First-principles data

trigonal strontium iridium gallium oxide (SrIrGaO6) [P312], (11-20) face, film thickness 7.7 Å | GGA-PBEsol | DOS near EF (about ±0.2 eV) 0.491 states/eV per atom